crystal & functional & remark & result \\
\hline
Pnma Ni₂Si (001)/Fm-3m Na₂Te (110) & r2SCAN+rVV10 & - & closest atomic contact across the interface 2.57 Å; interface dipole potential step ΔV 1.60 eV \\
AgNbO₃/SrHfO₃ heterojunction, strained to NdScO₃ (001) & a dielectric-dependent hybrid+SOC & this method failed a lab check: barrier for electrons & conduction-band edge of the second layer above that of the first layer 2.83 eV \\